Simulation summary

| compound | system | theory | remark | infrared intensity per cell for polarization perpendicular to the surface [km/mol] |
|---|---|---|---|---|
| α-quartz SiO2(10-10) surface with 7.6 vicinal silanols/nm² | band of the Si-O stretch of OH bonded to Si (the higher in wavenumber of 2 such; 3 modes per cell) at the reacting site before the step O-H* + HfCl4 → O-HfCl3* + HCl, 1.3 nm² per periodic cell | r²SCAN+rVV10 | not checked against measurements | 340 |
| NH2/H-terminated Si(100)-(2×1) (one of each per dimer, all NH2 on the same side of the dimer row) | band of the symmetric N-H stretch of NH2 bonded to Si (2 modes per cell) at the reacting site before the step N-H* + Hf(NEtMe)4 → N-Hf(NEtMe)3* + HNEtMe, 1.2 nm² per periodic cell | rev-vdW-DF2 | not checked against measurements | 5.7 |